At the SevenNet-l3i5 (machine-learned potential) level, trigonal Ga$_2$AlP$_2$As (space group P3m1) shows a mean atomic volume of 22 A^3/atom. At the SevenNet-l3i5+D3(BJ) (machine-learned potential) level, Mg4ZnCdO6 (space group Pm) shows a mean atomic volume of 10 A^3/atom. At the PBE level, cubic CsRbGeF$_6$ (space group F-43m) shows a mean atomic volume of 20 A^3/atom. At the PET-OMat-S+D3(BJ) (machine-learned potential) level, trigonal Cs$_2$Rb$_2$WSeO$_6$ (space group P3) shows a mean atomic volume of 25 A^3/atom.